{"formula": "heavily selenium-doped BP (F-43m, 2.7×10²¹ dopant atoms/cm³ on 6.25% of the phosphorus sites)", "case": "periodic array of neutral dopants, at the undoped r2SCAN lattice, no spin-orbit coupling", "xc": "HSE06 on r2SCAN geometries", "remark": "not checked against measurements", "Fermi level above the conduction band edge (undoped host with as many electrons in jellium) [eV]": 0.486}
{"formula": "ZnS in the cubic F-43m structure with 3.12% of the Zn atoms replaced by Al (8.0×10²⁰ cm⁻³)", "case": "periodic array of neutral dopants, at the undoped r2SCAN lattice, no spin-orbit coupling", "xc": "TASK on r2SCAN geometries", "remark": "not checked against measurements", "Fermi level above the conduction band edge (undoped host with as many electrons in rigid bands) [eV]": 0.859, "density of states at the Fermi level (undoped host with as many electrons in rigid bands) [per eV per cm³]": 4.5e+21}